DFT results

AgCr₄MnSe₈ (space group F-43m)
functional: sX-LDA
magnetization M: 1.14 Bohr magnetons per atom

IrCo (space group Pm-3m)
functional: r²SCAN
remark: not the ground state
magnetization M: 1.67 Bohr magnetons per atom

CsFe2Bi2 (space group I4/mmm)
functional: r²SCAN
magnetization M: 1.08 Bohr magnetons per atom

Ag₂Sb₂MnSe₆ (space group C2), C2 chemical order, 67% hetero-pairs
functional: r²SCAN
magnetization M: 0.37 Bohr magnetons per atom

Fe2AgMg3 (space group P4/mmm)
functional: HSE
magnetization M: 0.98 Bohr magnetons per atom

CoCu3Ni4 (space group P4/mmm)
functional: GGA-PBEsol
magnetization M: 0.35 Bohr magnetons per atom

VW₃S₇Te (space group P3m1)
functional: TASK
magnetization M: 0.08 Bohr magnetons per atom

Pu₂SOCl₂ (space group P-4m2)
functional: r²SCAN
magnetization M: 1.67 Bohr magnetons per atom

NdAuAl (space group P-62m)
functional: v2-sregTM
magnetization M: 1.12 Bohr magnetons per atom

EuCuSF (space group P4/nmm)
functional: Hartree-Fock
magnetization M: 1.75 Bohr magnetons per atom

Fe₃Ni (space group P2/m)
functional: HSE
magnetization M: 2.34 Bohr magnetons per atom

alpha-NiMoO₄ (space group C2/m), under biaxial strain of +0.8% in the (100) plane
functional: B3PW91
magnetization M: 0.33 Bohr magnetons per atom